First-principles data

We ran r2SCAN meta-GGA on Mn2Pd3 (space group #139) and found that its degree of elongation of the equilibrium particle shape is 1, its equilibrium crystal shape (ECS) flatness is 1.16, its weighted surface energy γ̄ (Wulff shape) is 1.589 J/m^2, its formation energy of a 5 nm nanoparticle is -0.293 eV/atom and its equilibrium crystal shape (ECS) sphericity Ψ is 0.94. We ran r²SCAN+rVV10 on the (001) surface of CuIn2PS2 (space group I-4m2) and found that its E_surf is 0.43 J/m^2. When Ag2HgGeTe2Se2 (space group #5) is calculated with r²SCAN+rVV10, the average volume per atom is 28.3 Å³ per atom. We ran r2SCAN meta-GGA on the (10-12) surface of TaRhGa (space group P63/mmc) and found that its E_surf is 1.99 J/m^2. We ran r2SCAN meta-GGA on Mo3PdPtN (space group P213) and found that its ρ_calc is 12.54 g/cc, its energy relative to competing phases is -7 meV per atom, its cohesive energy of the solid is 5.58 eV/atom and its density of states at the Fermi energy is 0.23 per eV per atom. When CuHg2AlTe4 (space group #31) is calculated with HSE06 hybrid DFT, the calculated minimum direct energy gap is 0.96 eV and the calculated fundamental gap including spin–orbit effects is 0.72 eV. We ran r2SCAN meta-GGA on the B interstitial (B_i) in Ni2Pd (space group #139) and found that its binding energy Eb of one inserted B atom is 0.02 eV, its excess volume of the cell with one added B atom over the pristine cell is 7.3 Å3 and its net spin moment change of the simulation cell after inserting one boron atom is -1.74 μ_B. When interstitial Sb in BiNbO4 (space group P-1) is calculated with the study of a defect (r²SCAN, against HSE06's band edges), the ΔHf of the defect at EF = E_VBM + Eg/2 in its most favorable growth limit is 1.93 eV and the interstitial E_f at EF = Eg/2 (elemental chemical potential) is 1.90 eV. When the (110) surface of CaAg2Te2 (space group Pnma) is calculated with r²SCAN+rVV10, the E_surf is 0.50 J/m^2. We ran RPBE on a (100)-oriented Th2NiRu surface (space group #11) and found that its RPBE-calculated hydrogen adsorption energy ΔE_H* is -0.64 eV, its RPBE-calculated sulfur adsorption energy ΔE_S* is -2.76 eV and its DFT-RPBE ΔΔE_ads(H − S) is 2.12 eV. We ran optB86b-vdW on Ta2Se (space group P4/nmm) and found that its ρ_calc is 12.93 g/cc, its energy relative to competing phases is -10 meV per atom and its density of states at the Fermi energy is 0.65 per eV per atom. We ran r2SCAN meta-GGA on Hf in dilute solid solution in W2N (space group #194) and found that its solution energy of Hf is -0.94 eV, its Hf dissolution enthalpy under solute-saturated conditions is 2.88 eV and its change in supercell volume due to one Hf atom is 4.1 Å3. We ran HSE06 hybrid DFT on defect chalcopyrite ZnAl2Te4 and found that its Nv*K* for holes (HSE06) is 1.1, its smallest principal hole effective mass (HSE06) is 0.63 m0, its largest principal hole effective mass (HSE06) is 0.64 m0, its min[E_VB1(k) − E_VB2(k)] for the top two valence bands near the VBM (HSE06) is 0.03 eV, its assured hole Fermi surface complexity factor (HSE06) is 1.1 and its assured DOS mass md* for holes from HSE06 is 0.65 m0. We ran r2SCAN meta-GGA on the (101) surface of InS (space group Pnnm) and found that its IP is 5.58 eV. We ran r2SCAN meta-GGA on Ge2Te3 (space group P-3) and found that its calculated minimum direct energy gap is 1.50 eV. When a neutral vacancy on the O sublattice (VO) in BiZrO4 (space group #2) is calculated with r2SCAN meta-GGA, the change in total supercell magnetisation on introducing a vacancy is 0.00 μ_B. We ran r2SCAN meta-GGA on Co2AlGe2 (space group #164) and found that its ρ_calc is 7.29 g/cc, its energy relative to competing phases is 82 meV per atom, its cohesive energy of the solid is 4.32 eV/atom and its density of states at the Fermi energy is 0.34 per eV per atom. When Si2Se (space group Cmcm) is calculated with r²SCAN+rVV10, the formation enthalpy is -0.20 eV/atom. When the Zn interstitial (Zn_i) in monoclinic La2Ti2O7 is calculated with the study of a defect (r²SCAN, against HSE06's band edges, with one trapped carrier's self-interaction removed), the ΔHf of the defect at EF = E_VBM + Eg/2 in its most favorable growth limit is -0.87 eV and the interstitial E_f at EF = Eg/2 (elemental chemical potential) is -0.87 eV. When CaPrAlO4 (space group #63) is calculated with HSE06 hybrid DFT (remark: 4f levels left out), the calculated minimum direct energy gap is 4.66 eV and the calculated fundamental gap including spin–orbit effects is 4.65 eV. We ran r²SCAN+rVV10 on Zn3In2S6 (space group #156) and found that its bulk modulus is 68 GPa. When GdCdPb2 (space group #123) is calculated with r2SCAN meta-GGA, the shear modulus μ is 22 GPa and the Young's modulus of elasticity is 60 GPa. We ran DFT-LDA on VNiP (space group #62) and found that its calculated band gap Eg is 0.00 eV. We ran r2SCAN meta-GGA on a (221)-oriented Ni5InAl2 surface (space group #65) (no spin) and found that its work function Φ is 4.76 eV. We ran RPBE on the (0001) surface of Pd7Ag6 (space group R-3m) and found that its RPBE-calculated oxygen adsorption energy ΔE_O* is 1.65 eV. When a (111)-oriented Sr2Fe2O5 surface (space group #69) is calculated with r2SCAN meta-GGA, the IP is 3.65 eV. When PbZrO4 (space group #13) is calculated with r2SCAN meta-GGA, the self-trapping energy of the electron polaron is 0.23 eV, the electron polaron level below the CBM is 1.18 eV and the energy gain from electron self-localization on a metal or metalloid atom is 0.23 eV. When Lu7Ru2Te2 (space group #44) is calculated with r2SCAN meta-GGA (remark: the magnetic order is undecided), the highest magnetic moment on any atom is 0.19 μ_B, the magnetization is 0.00 T, the unsigned degree of spin polarisation at EF is 0.00 % and the energetic preference for ferromagnetism over the lowest-lying alternative ordering is 0.0 meV per magnetic atom. We ran r2SCAN meta-GGA on a (170)-oriented HfTaB3 surface (space group #63) and found that its E_surf is 3.21 J/m^2. We ran HSE06 hybrid DFT on ordered InSb0.25As0.75 (space group #215) and found that its calculated band gap Eg is 0.21 eV. We ran r2SCAN meta-GGA on Fe2Ir (space group I4/mmm) (remark: 50% if the elements aren't told apart) and found that its percentage area of the main crystallographic form in the equilibrium habit is 33 %. We ran r2SCAN meta-GGA on a (105)-oriented Sc5As4S surface (space group #71) and found that its E_surf is 0.70 J/m^2.